{"formula": "BaSrCaTaO6", "sg": "Cm", "xc": "OFR2", "remark": "doubtful: it includes the strain energy of another functional's geometry", "ΔH_mix relative to Ba2CaTaO6 (C2/m) and Sr2CaTaO6 (C2/m) [meV atom⁻¹]": 4.022}